AlGaSSe2 in Imm2, 1 + 1 superlattice / DFT-LDA (remark: doubtful: it includes the strain energy of another functional's geometry) / energy of formation -0.72 eV/atom
Ca4Co3Ir3Pb2 in R-3m, 1 + 1 superlattice / MACE-MPA-0 (machine-learned potential) / energy of formation -0.09 eV/atom
Mo2FeCoIr4 in Pmmm, 1 + 1 superlattice / optPBE-vdW / energy of formation -0.19 eV/atom
SiGeS4 in I-4, 1 + 1 superlattice / HSE06 hybrid DFT / energy of formation -0.54 eV/atom
Ti2TaMoGeSi in Pm, 2 + 2 superlattice / DFT-LDA (remark: doubtful: it includes the strain energy of another functional's geometry) / energy of formation -0.45 eV/atom
Pt3Rh3Mg4In2 in P4/mmm, 1 + 1 superlattice / r2SCAN meta-GGA / energy of formation -0.68 eV/atom
Ir4Rh in I4/m / PET-OMat-S (machine-learned potential) / energy of formation -0.02 eV/atom
SrAg2Al in Cmcm / r2SCAN meta-GGA / energy of formation -0.22 eV/atom
Sr2Zn2In4SnPb in P4mm, 1 + 1 superlattice / PET-OMat-S (machine-learned potential) / energy of formation -0.29 eV/atom
B2 PdAl in Pm-3m / TM / energy of formation -0.84 eV/atom; vs lab value: PdAl (phase not stated): formation enthalpy = -0.846 eV/atom (298 K)
CoSn2 in I4/mcm / MS-PBEl (remark: doubtful: it includes the strain energy of another functional's geometry) / energy of formation -0.08 eV/atom
Sr2CaNBi in P4/mmm / DFT (PBEsol) / energy of formation -0.98 eV/atom
Rh6IrPt in P4/mmm, 1 + 1 superlattice / PET-MAD-S 1.6 (machine-learned potential) / energy of formation -0.04 eV/atom
Zr4TaWAu2 in P4/mmm, 1 + 1 superlattice / HSE06 hybrid DFT (remark: doubtful: it includes the strain energy of another functional's geometry) / energy of formation -0.21 eV/atom
Ir3PtCoNi in Pm, 1 + 1 superlattice / DFT (PBEsol) / energy of formation 0.10 eV/atom
ZrGa2-type TiAl2 / DFT (PBEsol) / energy of formation -0.44 eV/atom
CuBS2 in I-42d / DFT (PBEsol) / energy of formation -0.42 eV/atom
Sr2CaMgPb2 in P21/c, 2 + 2 superlattice / DFT (PBEsol) / energy of formation -0.55 eV/atom
La4Pd4CuAg in Pmmm, 1 + 1 superlattice / PET-OMat-S (machine-learned potential) / energy of formation -0.64 eV/atom
MnZnMo2O8 in P2, 1 + 1 superlattice / DFT (PBEsol) / energy of formation -1.88 eV/atom
Ga2Bi2SeS in P2/m, 2 + 2 superlattice / rev-vdW-DF2 / energy of formation -0.35 eV/atom
Cu3Ni3Sn2 in P-3m1, 2 + 2 superlattice / r2SCAN meta-GGA / energy of formation -0.06 eV/atom
Sn2Ge2SPoTe2 in Cmm2, 2 + 2 superlattice / DFT (PBEsol) / energy of formation -0.16 eV/atom
Fe2Ga in P-3m1 / HSE06 hybrid DFT (remark: doubtful: it includes the strain energy of another functional's geometry) / energy of formation -0.08 eV/atom
LaPd2SbP in P4/nmm / DFT (PBEsol) / energy of formation -1.01 eV/atom
ZnInAsS in R3m / r2SCAN meta-GGA / energy of formation -0.57 eV/atom
CaAsH in R3m / HSE06 hybrid DFT / energy of formation -0.76 eV/atom
MnFe in Cmcm / vdW-DF2 (remark: doubtful: it includes the strain energy of another functional's geometry) / energy of formation 0.14 eV/atom
TaTiCo2 in Pmmm, 3 + 3 superlattice / DFT (PBEsol) (remark: doubtful) / energy of formation -0.26 eV/atom
Y2Hf4C3N3 in P2/m, 1 + 1 superlattice / HSE06 hybrid DFT (remark: doubtful: it includes the strain energy of another functional's geometry) / energy of formation -1.45 eV/atom
MgZnC in P4/nmm, 3 + 3 superlattice / DFT (PBEsol) / energy of formation 0.47 eV/atom
CoRuCuAl2 in Pmn21, 2 + 2 superlattice / PET-OMat-S (machine-learned potential) / energy of formation -0.35 eV/atom